Calculated properties

copper tantalum telluride CuTaTe3 in P2/m
functional: r2SCAN
magnetization M: 0.0 μB per atom

Cs-Li-Sn compound CsLiSn2 in Fd-3m
functional: r2SCAN
magnetization M: 0.0 μB per atom

vanadium cobalt boride VCoB8 in P2_12_12
functional: r2SCAN
magnetization M: 0.0 μB per atom

Na2S4O6·2H2O in C2
functional: r2SCAN+rVV10
magnetization M: 0.0 μB per atom

arsenopyrite-type cobalt diantimonide
functional: r2SCAN+rVV10
magnetization M: 0.0 μB per atom

indium silicide In5Si2 in R-3m
functional: r2SCAN
magnetization M: 0.0 μB per atom

indium titanium nitride InTi4N5 in P2/m
functional: r2SCAN
magnetization M: 0.0 μB per atom

potassium manganese fluoride KMn4F12 in R-3
functional: r2SCAN+U
magnetization M: 1.0 μB per atom